DFT results

| crystal | space group | system | theory | remark | E$_{vac}$ − E$_{CBM}$ [eV] | experiment |
|---|---|---|---|---|---|---|
| AlSb | - | (11-20) film, about 11 Å thick | DFT (LDA) | - | 4.12 | - |
| Ga3Al2Sb5 | Imm2 | (100) surface, 8.7 Å film | HSE06+D3(BJ) | - | 3.85 | - |
| SSeW | - | neutral Se vacancy in a sheet, with -1% equibiaxial in-plane strain applied to a 36-atom cell | DFT-PBE | doubtful | 3.83 | - |
| ordered Cs$_{0.5}$Na$_{0.5}$Cl (11$\bar{2}$0) surface | R$\bar{3}$m, #166 | 11.1 Å thick | PBEsol+D3(BJ) | - | 1.48 | - |
| SnBiSbTe4 | R3m | sheet, 2 layers | r2SCAN+rVV10 | doubtful | 4.38 | - |
| HfTiO4 | P21/m | (010) surface, 7.7 Å film | optB88-vdW | - | 3.86 | - |
| TiSn4S10 | - | sheet | DFT (r2SCAN) | - | 5.84 | - |
| monoclinic dicopper tin trisulfide (010) surface | - | 17.4 Å thick | HSEsol | - | 4.95 | - |
| As$_2$BaCa$_2$ (100) surface | Cmc2$_1$, #36 | 9.3 Å thick | DFT-PBEsol | - | 2.65 | - |
| barium hydride chloride | - | thin (100)-oriented layer, thickness ≈ 9 Å, Sr substituted for the outermost Ba | RPBE | - | 1.35 | - |
| MgPb3O4 | I4mm | sheet, 1 layer | HSE06@PBE | doubtful | 1.53 | - |
| 4H-tin(IV) sulfide | P6$_3$mc, #186 | atomically thin sheet, N = 2 layers | PBE+D3(BJ) | - | 5.28 | SnS2 (P-3m1): electron affinity = 4.16 eV (single crystal, 300 K, slight surface contamination, possible band bending, XPS and IPES) |
| ordered In$_{0.8}$Ga$_{0.2}$P (11$\bar{2}$0) surface | R3m, #160 | 8.2 Å thick | HSE06+D3(BJ)-ATM | - | 3.66 | - |
| CsCl-type potassium iodide (110) surface | - | 15.4 Å thick | r2SCAN+D4 | - | 1.54 | KI (Fm-3m): electron affinity = 1.1 eV |
| boron arsenide | P6$_3$/mmc, #194 | atomically thin sheet, 1-layer slab | rev-vdW-DF2 | - | 4.26 | - |
| ordered In$_{0.75}$Al$_{0.25}$P (11$\bar{2}$0) surface | P3m1, #156 | 10.2 Å thick | DFT-PBEsol | - | 3.92 | - |